Crystal, Case, Functional, Remark, Result
amorphous In-Ga-Zn oxide (In:Ga:Zn = 4:2:3), "In atom (neighbours O at 2.09, 2.10 and 2.13 Å; nearest metal Ga at 3.29 Å; 1.86 Å from the defect) with the most spin in its sphere at an O vacancy holding one H (charge 0; as H on metal; the missing O was bonded to 3 In and 1 Zn; nearest metals In at 1.9 Å, In at 2.4 Å, Zn at 2.5 Å, In at 2.6 Å and Zn at 3.6 Å)", r²SCAN, not checked against measurements; a learned potential made the glass; it may ionize in a larger cell; this method's Ga and In couplings were 30 to 70% too small in two measured radicals; the isotropic part lacks core polarization; this form is never the stable one in HSE06, isotropic ¹¹⁵In hyperfine coupling 6630 MHz; principal ¹¹⁵In hyperfine value (smallest in size) 6538 MHz; principal ¹¹⁵In hyperfine value (middle in size) 6539 MHz; principal ¹¹⁵In hyperfine value (largest in size) 6812 MHz
a-In–Ga–Zn–O with cation ratio In:Ga:Zn = 10:1:1, metal with the most spin at an O vacancy (charge +1), HSE06 on r2SCAN geometries, not checked against measurements; a learned potential made the glass; this method's Ga and In couplings were 30 to 70% too small in two measured radicals; the isotropic part lacks core polarization; such forms are almost never the stable ones; most sites may ionize in a larger cell; some sites ionize in HSE06, isotropic ¹¹⁵In hyperfine coupling (mean over 8 sites where that is In) 3205 MHz; isotropic ¹¹⁵In hyperfine coupling (lowest of 8 sites where that is In) 1599 MHz; isotropic ¹¹⁵In hyperfine coupling (highest of 8 sites where that is In) 4819 MHz; scatter (1σ) of the isotropic ¹¹⁵In hyperfine coupling (over 8 sites where that is In) 1123 MHz; isotropic ¹¹⁵In hyperfine coupling (mean over the 4 sites where it's bonded to 4 O) 2765 MHz
a-In–Ga–Zn–O with cation ratio In:Ga:Zn = 2:1:1, "In atom (neighbours O at 2.12, 2.15, 2.16, 2.17, 2.32 and 2.43 Å; nearest metal Ga at 3.02 Å; 4.3 Å from the defect) at an O vacancy holding one H (charge 0; as H on metal; the missing O was bonded to 3 In and 1 Zn; nearest metals In at 2.0 Å, In at 2.1 Å, In at 2.4 Å, Zn at 2.5 Å and Zn at 3.5 Å)", r²SCAN, not checked against measurements; a learned potential made the glass; it may ionize in a larger cell; this method's Ga and In couplings were 30 to 70% too small in two measured radicals; the isotropic part lacks core polarization; this form is never the stable one in HSE06, isotropic ¹¹⁵In hyperfine coupling 158 MHz; principal ¹¹⁵In hyperfine value (smallest in size) 156 MHz; principal ¹¹⁵In hyperfine value (middle in size) 158 MHz; principal ¹¹⁵In hyperfine value (largest in size) 161 MHz
amorphous In-Ga-O with In:Ga = 1:2, "In atom (neighbours O at 2.08, 2.16, 2.20 and 2.44 Å; nearest metal Ga at 3.06 Å; 2.11 Å from the defect) with the most spin in its sphere at an O vacancy holding one H (charge 0; as H on metal; the missing O was bonded to 1 In and 2 Ga; nearest metals Ga at 1.7 Å, In at 2.1 Å, Ga at 2.4 Å, In at 3.0 Å and Ga at 3.6 Å)", LAK on r2SCAN geometries, not checked against measurements; a learned potential made the glass; it may ionize in a larger cell; the isotropic part lacks core polarization; this form is never the stable one in HSE06, isotropic ¹¹⁵In hyperfine coupling 6088 MHz; principal ¹¹⁵In hyperfine value (smallest in size) 6004 MHz; principal ¹¹⁵In hyperfine value (middle in size) 6011 MHz; principal ¹¹⁵In hyperfine value (largest in size) 6251 MHz
amorphous InGaZnO4 with a low mass density of 5.24 g cm⁻³, "In atom (neighbours O at 2.07, 2.08 and 2.15 Å; nearest metal Ga at 2.93 Å; 1.99 Å from the defect) with the most spin in its sphere at an O vacancy with one H 2.5 Å away (charge 0; as H on metal; the missing O was bonded to 1 In, 1 Ga and 1 Zn; the metals nearest to the vacant site are In at 2.0 Å, Zn at 2.2 Å, In at 2.6 Å, Ga at 3.1 Å and Zn at 3.1 Å)", HSE06 on r2SCAN geometries, not checked against measurements; a learned potential made the glass; this method's Ga and In couplings were 30 to 70% too small in two measured radicals; the isotropic part lacks core polarization; this form is never the stable one in HSE06, isotropic ¹¹⁵In hyperfine coupling 4288 MHz; principal ¹¹⁵In hyperfine value (smallest in size) 4162 MHz; principal ¹¹⁵In hyperfine value (middle in size) 4164 MHz; principal ¹¹⁵In hyperfine value (largest in size) 4537 MHz
amorphous In-Zn-O with In:Zn = 5:1, "In atom (neighbours O at 2.04, 2.06, 2.09 and 2.28 Å; nearest metal Zn at 3.19 Å; 1.94 Å from the defect) at an O vacancy with one H 2.3 Å away (charge 0; as H on metal; the missing O was bonded to 3 In; the metals nearest to the vacant site are In at 1.9 Å, In at 2.1 Å, In at 2.2 Å, In at 2.9 Å and In at 3.3 Å)", HSE06 on r2SCAN geometries, not checked against measurements; a learned potential made the glass; it may ionize in a larger cell; this method's Ga and In couplings were 30 to 70% too small in two measured radicals; the isotropic part lacks core polarization; this form is never the stable one in HSE06, isotropic ¹¹⁵In hyperfine coupling 1282 MHz; principal ¹¹⁵In hyperfine value (smallest in size) 1230 MHz; principal ¹¹⁵In hyperfine value (middle in size) 1234 MHz; principal ¹¹⁵In hyperfine value (largest in size) 1383 MHz
a-In–Ga–Zn–O with cation ratio In:Ga:Zn = 3:1:1, "In atom (neighbours O at 2.09, 2.12, 2.17, 2.24 and 2.25 Å; nearest metal Ga at 2.97 Å; 6.62 Å from the defect) at an O vacancy holding one H (charge 0; as H on metal; the missing O was bonded to 2 In and 2 Zn; nearest metals Zn at 1.9 Å, In at 2.3 Å, In at 2.3 Å, Zn at 2.5 Å and Zn at 3.1 Å)", r²SCAN, not checked against measurements; a learned potential made the glass; it may ionize in a larger cell; this method's Ga and In couplings were 30 to 70% too small in two measured radicals; the isotropic part lacks core polarization; this form is never the stable one in HSE06, isotropic ¹¹⁵In hyperfine coupling 115 MHz; principal ¹¹⁵In hyperfine value (smallest in size) 114 MHz; principal ¹¹⁵In hyperfine value (middle in size) 114 MHz; principal ¹¹⁵In hyperfine value (largest in size) 117 MHz
a-In–Ga–Zn–O with cation ratio In:Ga:Zn = 2:3:1, "In atom (neighbours O at 2.07, 2.08, 2.09, 2.24, 2.25 and 2.41 Å; nearest metal Ga at 3.09 Å; 7.07 Å from the defect) at an O vacancy holding one H (charge 0; as H on metal; the missing O was bonded to 1 In and 2 Ga; nearest metals Ga at 1.7 Å, In at 2.2 Å, Ga at 2.4 Å, Ga at 3.4 Å and Ga at 3.8 Å)", HSE06 on r2SCAN geometries, not checked against measurements; a learned potential made the glass; this method's Ga and In couplings were 30 to 70% too small in two measured radicals; the isotropic part lacks core polarization; this form is never the stable one in HSE06, isotropic ¹¹⁵In hyperfine coupling 60.2 MHz; principal ¹¹⁵In hyperfine value (smallest in size) 55.9 MHz; principal ¹¹⁵In hyperfine value (middle in size) 56.7 MHz; principal ¹¹⁵In hyperfine value (largest in size) 68.1 MHz
amorphous In-Zn oxide (In:Zn = 1:5), "In atom (neighbours O at 2.14, 2.19, 2.23 and 2.42 Å; nearest metal Zn at 3.07 Å; 2.22 Å from the defect) with the most spin in its sphere at an O vacancy holding one H (charge 0; as H on metal; the missing O was bonded to 3 In; nearest metals In at 2.1 Å, In at 2.2 Å, In at 2.8 Å, In at 3.5 Å and Zn at 3.6 Å)", LAK on r2SCAN geometries, not checked against measurements; a learned potential made the glass; it may ionize in a larger cell; the isotropic part lacks core polarization; this form is never the stable one in HSE06, isotropic ¹¹⁵In hyperfine coupling 6540 MHz; principal ¹¹⁵In hyperfine value (smallest in size) 6450 MHz; principal ¹¹⁵In hyperfine value (middle in size) 6454 MHz; principal ¹¹⁵In hyperfine value (largest in size) 6715 MHz
a-In–Ga–Zn–O with cation ratio In:Ga:Zn = 1:3:6, "In atom (neighbours O at 2.13, 2.14, 2.19 and 2.22 Å; nearest metal Zn at 3.23 Å; 2.28 Å from the defect) with the most spin in its sphere at an O vacancy holding one H (charge 0; as H on metal; the missing O was bonded to 3 In and 1 Zn; nearest metals Zn at 2.3 Å, In at 2.3 Å, In at 2.3 Å, In at 2.6 Å and In at 3.0 Å)", HSE06 on r2SCAN geometries, not checked against measurements; a learned potential made the glass; it may ionize in a larger cell; this method's Ga and In couplings were 30 to 70% too small in two measured radicals; the isotropic part lacks core polarization; this form is never the stable one in HSE06, isotropic ¹¹⁵In hyperfine coupling 5480 MHz; principal ¹¹⁵In hyperfine value (smallest in size) 5441 MHz; principal ¹¹⁵In hyperfine value (middle in size) 5446 MHz; principal ¹¹⁵In hyperfine value (largest in size) 5554 MHz